DFT results

At the DFT-r2SCAN level, a (100) slab of arsenopyrite-type RuAsS (top layer S, then Ru) shows a WF of 5.05 eV.
At the DFT-r2SCAN level, a (021) slab of Pd<sub>5</sub>Ba<sub>2</sub>Ge<sub>4</sub> (No. 64) (top layer 4 Ge, then Ba) shows a WF of 3.76 eV.
At the DFT-r2SCAN level, a (001) slab of Au<sub>2</sub>EuSi<sub>2</sub> (No. 139) (top layer half a layer of Au, then Si) shows a WF of 4.33 eV.
According to DFT-r2SCAN, the (001) surface of Y2NiPt3Ge4 (P-4m2) (ending in half a plane of Pt over 2 Ge) has a WF of 5.08 eV.
According to DFT-r2SCAN, the (111) surface of MgPd2Cu (Fm-3m) (ending in half a plane of Pd over Cu) has a WF of 4.62 eV.
At the DFT-r2SCAN level, the (001) surface of Ca5Pd2 (C2/c) (ending in CaPd over Ca) shows a WF of 2.94 eV.
According to DFT-r2SCAN, a (101) slab of Ag<sub>2</sub>Ca (No. 74) (top layer Ca, then 2 Ag) has a WF of 2.61 eV.
According to DFT-r2SCAN, the (100) surface of Ta4WMn (P4/mmm) (ending in half a plane of Ta2Mn over Ta2W) has a WF of 3.96 eV.
According to DFT-r2SCAN, a (111) slab of A15 IrCr<sub>3</sub> (top layer 3 Cr, then Ir) has a WF of 4.00 eV.
At the DFT-r2SCAN level, a (110) slab of ZrSc<sub>2</sub>O (No. 65) (top layer Sc, then O) shows a WF of 3.26 eV.
At the DFT-r2SCAN level, a (001) slab of Zn<sub>4</sub>La (No. 63) (top layer 2 Zn, then LaZn<sub>2</sub>) shows a WF of 4.12 eV.
At the DFT-r2SCAN level, a (10-10) slab of AgScGe (No. 189) (top layer half a layer of Ag, then Ge) shows a WF of 4.29 eV.
At the r2SCAN+rVV10 level, the (10-11) surface of Sn2TeSe (R3m) (ending in Sn over Te) shows a WF of 4.73 eV.
At the DFT-r2SCAN level, the (101) surface of Sc3MgRh2 (P4/mmm) (ending in Sc over Rh) shows a WF of 3.22 eV.
According to DFT-r2SCAN, a (100) slab of GaV (No. 123) (top layer V, then Ga) has a WF of 3.80 eV.
At the DFT-r2SCAN level, the (11-20) surface of Co4GaGe3 (R3) (ending in Ge over CoGa) shows a WF of 4.86 eV.